Simulation summary

[r²SCAN] Zr4InC2Se (P-6m2), neutral In vacancy, 32-atom cell: mean outward NN displacement Δr around the defect = 0.004 angstrom, largest host-atom relaxation distance = 0.027 angstrom
[r²SCAN] MgAg6Al (P4/mmm), neutral Ag vacancy (site 1 of 2), 32-atom cell: mean outward NN displacement Δr around the defect = -0.033 angstrom, largest host-atom relaxation distance = 0.124 angstrom
[PBEsol] Fe₃CoPtNi₃ (Fmmm), Fe_Ni⁰ (site 3 of 3), 32-atom cell: mean outward NN displacement Δr around the defect = 0.007 angstrom, largest host-atom relaxation distance = 0.014 angstrom
[r²SCAN] TiNbC₂ (P4/mmm), v_Ti⁰, 32-atom cell: mean outward NN displacement Δr around the defect = 0.086 angstrom, largest host-atom relaxation distance = 0.092 angstrom